{"formula": "In3Sb2 (indium antimonide)", "sg": "P-3m1", "xc": "PBEsol+D3", "mean density of states in a window of roughly ±0.2 eV centred on EF [states/eV per atom]": 0.357}